Computed values

Ca1 Hf1 O1 in No. 59
functional: DFT-r2SCAN
formation energy: -2.10 eV/atom

NaLi3Mo2Tc2O12 in Pn-3
functional: DFT-r2SCAN
shear modulus: 108 GPa
Young's modulus: 264 GPa

Al3 C1 in No. 143
functional: DFT-r2SCAN
density: 2.85 g/cm³
energy above competing phases: 71 meV/atom
cohesive energy: 4.65 eV/atom
states at Fermi level: 0.19 per eV per atom

Al1 Cu2 Fe1 O5 in No. 9
functional: r2SCAN+U
largest atomic moment: 3.81 μB
magnetisation: 0.00 T
lead of parallel spins over the best other order: -90 meV per magnetic atom

ordered RhCd0.5Zn0.5 in No. 225
functional: DFT-r2SCAN
volume: 14.9 Å³/atom

Mo2 N3 Ta1 in No. 156
functional: DFT-r2SCAN
volume: 10.3 Å³/atom

Al2 Br6 La1 P1 in No. 68
functional: r2SCAN+rVV10
density: 3.46 g/cm³
cohesive energy: 3.86 eV/atom

Ag1 Au1 C1 F6 in No. 2
functional: r2SCAN+rVV10
magnetic moment: 0.01 μB/atom

molybdenum iron boride in No. 127, double counting: fixed, kelvin: 600
functional: PBEsol+DMFT at 600 K with a fixed double counting
magnetic ions' share of the states at the poorer edge of the gap by DMFT, taken as 0 if there is no gap or a wide band sets it: 0.00 %

Fe1 Te4 in No. 14, NM calculation
functional: r2SCAN+rVV10
formation energy: 0.04 eV/atom

Ba2FeN2 in C2/m
functional: DFT-r2SCAN
magnetic moment: 0.00 μB/atom

Mn3 Sb8 in No. 15
functional: DFT-r2SCAN
bulk modulus: 52 GPa